Calculated properties

At the r2SCAN level, GaAl$_{2}$(PO$_{4}$)$_{3}$ (C2) (remark: without LO-TO splitting) shows a highest phonon wavenumber at q = 0 (without LO–TO splitting) of 1222 cm^-1.